DFT results

Calculations on a (100)-oriented surface of Ni3Fe (I4/mmm) (5.3 Å slab) with DFT-PBE yield a net magnetic moment μ of 1.23 Bohr magnetons per atom.
Calculations on a (0001)-oriented surface of ilmenite NiTiO3 (R-3) (18.4 Å slab) with DFT-PBEsol yield a net magnetic moment μ of 0.40 Bohr magnetons per atom.
With DFT-PBEsol, we obtain for a (110)-oriented surface of MnFePtGa (F-43m) (6.3 Å slab) a net magnetic moment μ of 1.57 Bohr magnetons per atom.
With DFT-PBE, we obtain for a (101)-oriented surface of LaMn2Si2 (I4/mmm) (3.8 Å slab) a net magnetic moment μ of 1.22 Bohr magnetons per atom.